According to r2SCAN with spin-orbit coupling in second variation, LaCrTeO6 (P312) has a μ_orb of the most magnetic atom (r2SCAN) of -0.027 μ_B. At the r2SCAN with spin-orbit coupling in second variation level, L10 manganese aluminum shows a μ_orb of the most magnetic atom (r2SCAN) of 0.007 μ_B. At the r2SCAN with spin-orbit coupling in second variation level, K2LiCrF6 (P4/mmm) shows a μ_orb of the most magnetic atom (r2SCAN) of -0.031 μ_B. At the r2SCAN with spin-orbit coupling in second variation level, Mn5RhIr2 (Cmmm) shows a μ_orb of the most magnetic atom (r2SCAN) of 0.031 μ_B. According to r2SCAN with spin-orbit coupling in second variation, Rb2ReBr6 (P-3m1) has a μ_orb of the most magnetic atom (r2SCAN) of -0.103 μ_B. According to r2SCAN with spin-orbit coupling in second variation, WCo5P3 (Amm2) has a μ_orb of the most magnetic atom (r2SCAN) of 0.056 μ_B. At the r2SCAN with spin-orbit coupling in second variation level, FeAuF4 (C2/m) shows a μ_orb of the most magnetic atom (r2SCAN) of 0.013 μ_B. According to r2SCAN with spin-orbit coupling in second variation, OsSBr7 (P1) has a μ_orb of the most magnetic atom (r2SCAN) of 0.045 μ_B.